Simulation summary

r2SCAN meta-GGA predicts that Mg9Zn3GeSe13 (R3, no. 146) has a bulk modulus K of 51 GPa. r2SCAN meta-GGA predicts that LuSc7RuPd5CuAu (P4/nmm, no. 129) has a bulk modulus K of 116 GPa. r2SCAN meta-GGA predicts that Pt3CuSn4 (P-3m1, no. 164) has a bulk modulus K of 126 GPa. r2SCAN meta-GGA predicts that MgSc5Nb6O24 (P-1, no. 2) has a bulk modulus K of 171 GPa.